DFT results

DFT-r2SCAN gives TiOF2 (space group P3121) a volume of 14 Å³ per atom.
DFT-PBE gives OsTiSi (space group P6₃/mmc, no. 194) a density of 10.34 g/cm³, an energy above competing phases of 235 meV/atom, a cohesive energy of 6.63 eV/atom and a states at Fermi level of 0.71 per eV per atom.
DFT-r2SCAN predicts that FeCeSi (space group P4/nmm, no. 129) has a largest atomic moment of 1.48 μB, a magnetisation of 0.00 T and a size of the spin polarisation at Fermi level of 0.0 %.
DFT-r2SCAN predicts that cubic elpasolite cesium sodium lanthanum bromide (space group Fm3̄m, no. 225) has a volume of 39 Å³ per atom.
DFT-PBEsol predicts that Ta₂Hf₂Mg₃S₈ (space group Cm, no. 8) has a computed least direct gap of 0.54 eV.
DFT-r2SCAN gives Ni₂Ta₂TiC₃ (space group I4/mmm, no. 139) a net moment of 0.0 μB per atom.
r2SCAN+U gives Mn₇SiO₁₂ (space group P4₂/nmc, no. 137) a computed least direct gap of 0.70 eV.
DFT-r2SCAN predicts that Zn₂NiSr₆ (space group I4/m, no. 87) has a net moment of 0.1 μB per atom.